Computed values

interstitial H near the interface of pseudomorphic Si0.5Ge0.5 on Si(001), 4.1 Å into the Si from interface 1, bonded to 2 Si at charge +1, bonded to 1 Si at charge -1; HSE (remark: one site in one model; a metastable level; this method missed its lab check); trap energy E_T − E_v in Si0.5Ge0.5 band-edge reference, vertical transition 0 → +1: 0.36 eV; reorganization energy in the final charge state, q = 0 → +1: 0.04 eV; 1D configuration coordinate offset ΔQ, charge states +1/0: 0.8 amu^½ Å
SiO2/Si0.5Ge0.5(001) interface with the Si0.5Ge0.5 strained to Si, Si dangling bond (backed by two Si and one Ge, a model of the Pb1 centre) near the interface, located in Si0.5Ge0.5, interface 1 at a distance of 1.0 Å; HSE (remark: one site in one model; one charge is only metastable; this method failed its lab check on Si and SiC); trap energy E_T − E_v in Si0.5Ge0.5 band-edge reference, vertical transition +1 → 0: 0.01 eV; reorganization energy in the final charge state, q = +1 → 0: 0.36 eV; 1D configuration coordinate offset ΔQ, charge states +1/0: 3.1 amu^½ Å